Computed values

ZrSn2TeSSe4 (space group No. 8) by r2SCAN+D3(BJ) => volume 26.9 A^3/atom
W2S3Te (space group No. 12), ultrathin sheet, N = 2 layers by HSE06+D3(BJ) => average electron effective mass 0.41 m0
Zr5BSn3 (space group P63/mcm), neutral Sn vacancy, 36-atom cell by r2SCAN-L => DOS near EF (about ±0.4 eV) 0.676 states/eV per atom
Ba2GeTe4 (space group No. 11) by PBEsol => hole effective mass (harmonic mean over directions) 0.198 m0, shear modulus (VRH average) 10.12 GPa, Hill-averaged Young's modulus 26.87 GPa, highest Gamma-point phonon wavenumber of the calculated cell 229.4 cm^-1, isotropic Poisson ratio (VRH) 0.327, longitudinal wave speed cL in a polycrystal 2.659 km/s